First-principles data

Crystal; Space group; System; Method; Mean outward displacement of first-shell atoms from the defect site [Å]; Largest displacement magnitude among host-lattice atoms [Å]
Zr4MoIn3; P4/mmm; neutral Zr vacancy (12-fold site), 32-atom cell; DFT (r2SCAN); -0.099; 0.154
NbW2AlN4; Pm, No. 6; neutral N monovacancy (V_N) (site 2 of 4), supercell size: 32 atoms; DFT (r2SCAN); -0.110; 0.509
AgAlGeS4; I-4, No. 82; neutral Al monovacancy (V_Al), supercell size: 35 atoms; DFT (r2SCAN); -0.159; 0.209
MgLa2Cu2; P4/mbm; neutral Cu-on-Mg antisite, 30-atom cell; DFT (r2SCAN); -0.030; 0.163